Calculated properties

H at an interstitial site in amorphous In-Zn oxide (In:Zn = 2:1 at. ratio), model 2 (168 atoms/cell), Fermi level at EC, reservoir ½H2 by HISS (remark: a learned potential made the glass; not checked against measurements) => minimum formation energy among the sites for charge +1 -1.45 eV, minimum E_form over sites (q = -1, non-hydride structures omitted at q = -1) 0.44 eV
O vacancy in amorphous In–Ga–O with a cation ratio In:Ga of 1:2, model 8 (180 atoms/cell), Fermi level at EC, reservoir ½O2 by HISS (remark: a learned potential made the glass; not checked against measurements; corrected for the glass's own relaxation) => minimum formation energy among the sites for charge +2 2.89 eV
H at an interstitial site in amorphous In-Ga-Zn oxide (In:Ga:Zn = 1:2:1 at. ratio), model 3 (171 atoms/cell), Fermi level at EC, reservoir ½H2 by DFT-HSE06 (remark: a learned potential made the glass; not checked against measurements; includes a lasting rearrangement of the glass) => formation energy E_f at the most favorable site for OH with two neighboring trapped electrons at charge -1 0.46 eV
oxygen vacancy in amorphous In–Ga–Zn–O (In:Ga:Zn = 2:1:2), model 6 (161 atoms/cell), Fermi level at EC, reservoir ½O2 by HISS (remark: a learned potential made the glass; not checked against measurements) => minimum formation energy among the sites for charge +2 2.72 eV, minimum formation energy among the sites for charge 0 2.99 eV